We ran HSE06 on KSnSe₂S (space group P-1) (remark: doubtful: it includes the strain energy of another functional's geometry) and found that its alloy formation enthalpy from the P-1 parent compounds KSnS₃ and KSnSe₃ is 10.19 meV/atom.